TiHfRu4Si4 in P4/mmm was studied in r2SCAN, where its mean density of states in a window of roughly ±0.2 eV centred on EF equals 0.401 states/eV per atom.
Within optB86b-vdW, VFeIrGe in F-43m (remark: not the ground state) is found to have a mean density of states in a window of roughly ±0.2 eV centred on EF of 0.808 states/eV per atom, a mean Fermi velocity ⟨vF⟩ of 1.884 10⁵ m/s, a spin polarisation of the electronic states near the Fermi level of 70.28 % and a highest spin moment of any atom of 1.650 Bohr magnetons.
Within TPSS, BeZn2 in Amm2 is found to have a mean density of states in a window of roughly ±0.2 eV centred on EF of 0.200 states/eV per atom.
Within PBE, fluorite-type CuAl2 is found to have a mean density of states in a window of roughly ±0.2 eV centred on EF of 0.285 states/eV per atom and a mean Fermi velocity ⟨vF⟩ of 11.40 10⁵ m/s.
Within PBE, a 2D slab of SnMoS4 is found to have a mean density of states in a window of roughly ±0.2 eV centred on EF of 0.382 states/eV per atom.
Within rev-vdW-DF2, HfSi2C3 in P3m1 is found to have a mean density of states in a window of roughly ±0.2 eV centred on EF of 0.239 states/eV per atom.
In5Ga3 in Pmmm (+6.75% shear strain between [001] and [010]) was studied in revPBE+D3(BJ) (remark: doubtful), where its mean density of states in a window of roughly ±0.2 eV centred on EF equals 0.398 states/eV per atom.
Within r2SCAN, PdNiGeSi in P4mm is found to have a mean density of states in a window of roughly ±0.2 eV centred on EF of 0.277 states/eV per atom.
NbTiZr2C2Si2 in Pmm2 (-0.8% biaxial strain in the (010) plane) was studied in r2SCAN, where its mean density of states in a window of roughly ±0.2 eV centred on EF equals 0.448 states/eV per atom, its ΔE vs. the undeformed cell equals 1.981 meV per atom and its mean in-plane stress σ∥ (positive = tensile) equals -2.587 GPa.
Within PBE, a 2D slab of ZnCuAsBr is found to have a mean density of states in a window of roughly ±0.2 eV centred on EF of 0.240 states/eV per atom.
CoFeVGe in F-43m (-0.75% uniaxial strain along [111]) was studied in PBEsol, where its mean density of states in a window of roughly ±0.2 eV centred on EF equals 0.531 states/eV per atom, its mean Fermi velocity ⟨vF⟩ equals 1.867 10⁵ m/s, its spin polarisation of the electronic states near the Fermi level equals 77.96 % and its highest spin moment of any atom equals 1.099 Bohr magnetons.
CuSb2GaSe5 in P3m1 was studied in PBE+D3(BJ), where its mean density of states in a window of roughly ±0.2 eV centred on EF equals 0.205 states/eV per atom.
Within RPBE, WCo in Pmma is found to have a mean density of states in a window of roughly ±0.2 eV centred on EF of 0.910 states/eV per atom and a mean Fermi velocity ⟨vF⟩ of 3.549 10⁵ m/s.
B2 MnNi in Pm-3m (on the lattice of NiTi) was studied in r2SCAN, where its mean density of states in a window of roughly ±0.2 eV centred on EF equals 0.453 states/eV per atom, its mean Fermi velocity ⟨vF⟩ equals 4.546 10⁵ m/s, its spin polarisation of the electronic states near the Fermi level equals -27.02 % and its highest spin moment of any atom equals 3.919 Bohr magnetons.
lanthanum pentanickel in P6/mmm (on the lattice of LaZn5) was studied in PBEsol, where its mean density of states in a window of roughly ±0.2 eV centred on EF equals 1.256 states/eV per atom, its spin polarisation of the electronic states near the Fermi level equals -59.14 % and its highest spin moment of any atom equals 0.417 Bohr magnetons.
Within PBE, InAg4Mg3 in R-3m (-0.5% biaxial strain in the (0001) plane) is found to have a mean density of states in a window of roughly ±0.2 eV centred on EF of 0.252 states/eV per atom.
Within PBE, Sn2Co3Mn3 in P4mm (remark: not the ground state) is found to have a mean density of states in a window of roughly ±0.2 eV centred on EF of 1.107 states/eV per atom, a spin polarisation of the electronic states near the Fermi level of -37.49 % and a highest spin moment of any atom of 2.670 Bohr magnetons.
Within PBEsol, NbNi in R-3m is found to have a mean density of states in a window of roughly ±0.2 eV centred on EF of 1.018 states/eV per atom and a mean Fermi velocity ⟨vF⟩ of 4.321 10⁵ m/s.
AuPO2 in R-3m was studied in PBE (remark: doubtful), where its mean density of states in a window of roughly ±0.2 eV centred on EF equals 0.070 states/eV per atom.
Within r2SCAN, germanium in Ia-3 is found to have a mean density of states in a window of roughly ±0.2 eV centred on EF of 0.137 states/eV per atom.
Within r2SCAN, NiAs-type molybdenum mononitride (+4.5% shear strain between [0001] and [11-20]) is found to have a mean density of states in a window of roughly ±0.2 eV centred on EF of 0.450 states/eV per atom and a mean Fermi velocity ⟨vF⟩ of 7.082 10⁵ m/s.
Within rev-vdW-DF2, D022 TaNi3 in I4/mmm is found to have a mean density of states in a window of roughly ±0.2 eV centred on EF of 0.382 states/eV per atom and a mean Fermi velocity ⟨vF⟩ of 4.336 10⁵ m/s.
Within r2SCAN, Mn3CoFe3 in Cm (+1% biaxial strain in the (100) plane, other dimensions held) (remark: doubtful) is found to have a mean density of states in a window of roughly ±0.2 eV centred on EF of 1.511 states/eV per atom, a ΔE vs. the undeformed cell of 4.354 meV per atom and a mean in-plane stress σ∥ (positive = tensile) of 6.734 GPa.
Within r2SCAN, WNbCN in P3m1 (+0.75% biaxial strain in the (0001) plane) is found to have a mean density of states in a window of roughly ±0.2 eV centred on EF of 0.116 states/eV per atom.